Computed values

Compound & System & Functional & Remark & Electron affinity (EA) [eV] \\
\hline
Te$_2$W & nanosheet, -0.8% in-plane biaxial strain & LAK & - & 3.5 \\
InTe & nanosheet & optB88-vdW & - & 4.2 \\
PtSe$_2$ & nanosheet & DFT (LDA) & - & 4.6 \\
ordered GaTe$_{0.5}$Se$_{0.5}$ & nanosheet, uniaxial Δa/a$_0$ = +1.5%, with a the shortest lattice vector & DFT (PBEsol) & doubtful & 4.5 \\
ZrSSe & sheet, on the lattice of SnSSe & DFT (PBEsol) & - & 5.2 \\
PtS$_2$ & nanosheet & HSE06@PBE & - & 4.4 \\
Bi2Te3 & sheet, +0.75% biaxial strain in its plane & DFT (r2SCAN) & - & 4.5 \\
BiCdClSe$_2$ & nanosheet & HSE06@PBE & - & 4.7 \\
Se$_2$Sn & nanosheet, fixed ZrSe$_2$ cell & DFT (r2SCAN) & - & 5.2 \\
FIPb & nanosheet, -0.75% in-plane biaxial strain & hybrid DFT (HSE06) & - & 3.9 \\
In3GaTe2Se2 & sheet, +2% uniaxial strain in its plane, at right angles to a shortest lattice vector & SCAN & doubtful & 4.3 \\
Br$_2$Pb & nanosheet, +4.8% in-plane biaxial strain & MS2 & - & 4.3 \\
WMoSe4 & sheet, +2.4% uniaxial strain along a shortest lattice vector & PW91 & - & 3.8 \\
ordered Mo$_{0.5}$W$_{0.5}$Te$_2$ & nanosheet, -1.5% in-plane biaxial strain & DFT (LDA) & - & 3.8 \\
Sb$_2$Se$_2$Te & nanosheet, +1.5% in-plane biaxial strain & rev-vdW-DF2 & doubtful & 3.8 \\
TiSn2S6 & sheet & DFT (PBE) & - & 5.8 \\
ordered GeSe$_{0.5}$Te$_{0.5}$ & nanosheet & DFT (LDA) & - & 4.0 \\
ClScTe & nanosheet, +1% in-plane biaxial strain & DFT (PBEsol) & doubtful & 3.8 \\
S$_2$W & nanosheet & DFT (r2SCAN) & - & 4.0 \\
As2Sb2S3Te2Se & sheet & DFT (PBEsol) & doubtful & 4.3 \\
BrGe$_2$P & nanosheet, +1% in-plane biaxial strain & optB88-vdW & - & 4.6 \\
ordered InSe$_{0.75}$S$_{0.25}$ & nanosheet & HSE06@PBE & doubtful & 4.1 \\
Al$_2$H$_8$Mg & nanosheet, +1.5% in-plane biaxial strain & DFT (r2SCAN) & - & 2.9 \\
CaCdCl$_4$ & nanosheet, +1.5% in-plane uniaxial strain perpendicular to the shortest lattice vector & DFT (PBE) & - & 4.0 \\